Computed values

Crystal, Method, Remark, 0 K thermochemical threshold energy [eV]
gas-phase ion-pair formation e⁻ + Si(iBu)F2 → Si(iBu)F⁺ + F⁻ + e⁻, PBE0-D3(BJ)//ωB97X-D3(BJ), not checked against measurements, 9.94